Simulation summary

| formula | symmetry | functional | remark | result |
|---|---|---|---|---|
| Pb5Rh3Ba | P6/mmm | r²SCAN | - | cell volume per atom 27.0 Å³ per atom |
| LiCu2P2 | I4/mmm | r²SCAN | - | magnetic moment per atom 0.00 Bohr magnetons per atom |
| Tc2PrNaO6 | R32 | r²SCAN | 4f moments left out | maximum atomic magnetic moment μ_max 1.49 μ_B; magnetization 0.00 T; energetic preference for ferromagnetism over the lowest-lying alternative ordering -307 meV per magnetic atom |
| URh2O6 | P42/mnm | PBEsol | - | cell volume per atom 11.6 Å³ per atom |
| TlZnBa | P63/mmc | r²SCAN | - | formation energy per atom -0.34 eV per atom |
| TlAlSBr2 | Immm | r2SCAN+rVV10 | - | formation energy per atom -1.10 eV per atom |
| ReCrO5 | P4/n | r2SCAN+U | - | calculated band gap 0.34 eV |
| PBr6Cl11 | R3 | r2SCAN+D3 | - | mass density 2.85 g/cm^3 |
| TcNiNa2O4 | P2/m | r2SCAN+U | the magnetic order is undecided | magnetic moment per atom 0.00 Bohr magnetons per atom |
| MnGeF6 | R-3 | r2SCAN+U | - | cell volume per atom 12.7 Å³ per atom |
| MoTaO4 | C2/m | r²SCAN | - | formation energy per atom -2.53 eV per atom |
| KMoSe2 | Fd-3m | PBE | - | calculated band gap 0.51 eV |
| In2Se2S | R-3m | HSE06 | - | calculated band gap 0.93 eV |
| Mn3BiRa3N3 | Fmmm | r²SCAN | - | magnetic moment per atom 0.00 Bohr magnetons per atom |
| Co2Mn2O8H3 | P1 | r2SCAN+rVV10 | - | maximum atomic magnetic moment μ_max 2.50 μ_B; magnetization 0.30 T; energetic preference for ferromagnetism over the lowest-lying alternative ordering -39 meV per magnetic atom |
| RuSi4P4 | P1 | the Wannier-Mott model (on r2SCAN's masses and permittivity) | - | calculated Eb of the optical-gap exciton 0.01 eV |